GGA-PBEsol run on BiScCa2O6 in P21/c finished: effective mass of electrons = 0.73 mₑ
DFT-LDA run on ordered Mg0.25Cd0.75Te in P-43m finished: effective mass of electrons = 0.09 mₑ